{"formula": "MoTe2", "case": "Cr_Mo defect in a sheet, substituted fraction x = 1/12", "xc": "GGA-PBEsol", "VBM depth below vacuum [eV]": 4.91}
{"formula": "AgZn2GaS4", "case": "(100) film, about 11 Å thick ({110} on the underlying tetragonal axes), with Te for the outermost S", "xc": "r²SCAN", "VBM depth below vacuum [eV]": 5.59}
{"formula": "LaPbSbO6", "sg": "No. 149", "case": "(11-20) surface, film thickness 8.2 Å", "xc": "r2SCAN+rVV10", "VBM depth below vacuum [eV]": 7.08}
{"formula": "Mg6S5Se", "sg": "C2/m", "case": "(010) surface, 16.6 Å film", "xc": "DFT-LDA", "VBM depth below vacuum [eV]": 5.33}
{"formula": "SrMgZn2Si2", "sg": "No. 164", "case": "(11-20) surface, film thickness 4.2 Å", "xc": "WC", "VBM depth below vacuum [eV]": 3.89}
{"formula": "beta-SrHN", "case": "(010) surface, film thickness 9.7 Å", "xc": "HSE12", "VBM depth below vacuum [eV]": 3.40}
{"formula": "MgLa2SnO6", "sg": "No. 148", "case": "(11-20) surface, film thickness 11.4 Å", "xc": "MVS", "VBM depth below vacuum [eV]": 6.29}
{"formula": "CdPSe2S", "sg": "No. 12", "case": "sheet, 1L", "xc": "DFT-LDA", "VBM depth below vacuum [eV]": 5.78}
{"formula": "AgCd2AlS4", "sg": "No. 121", "case": "(100) surface, film thickness 14.3 Å", "xc": "vdW-DF2", "VBM depth below vacuum [eV]": 6.60}
{"formula": "Bi5Sb7", "case": "(010) film, approximately 13 Å in thickness, {11-20}-oriented with respect to the parent hexagonal axes", "xc": "HISS", "VBM depth below vacuum [eV]": 4.62}
{"formula": "Y4SnTe4", "sg": "C2/m", "case": "(010) surface, 4.3 Å film", "xc": "GGA-PBEsol", "VBM depth below vacuum [eV]": 4.53}
{"formula": "wurtzite LiBr", "case": "(10-10) surface, film thickness 7.2 Å", "xc": "r2SCAN+rVV10", "VBM depth below vacuum [eV]": 7.49}
{"formula": "wurtzite AlAs", "sg": "No. 186", "case": "(11-20) surface, film thickness 14.0 Å", "xc": "GGA-PBEsol", "VBM depth below vacuum [eV]": 5.37, "expt.": "AlAs (F-43m): ionisation energy 6 eV"}
{"formula": "Zn2AlNO2", "sg": "No. 36", "case": "(100) surface, film thickness 9.5 Å", "xc": "N12-SX", "VBM depth below vacuum [eV]": 6.28}
{"formula": "HfSTe", "sg": "P3m1", "case": "sheet, 1 layer", "xc": "HSE06+D3(BJ)", "remark": "doubtful", "VBM depth below vacuum [eV]": 4.93}
{"formula": "ordered W0.5Mo0.5S1.5Se0.5", "sg": "No. 12", "case": "sheet, layer count 2", "xc": "HSE06+D3(BJ)", "VBM depth below vacuum [eV]": 6.02}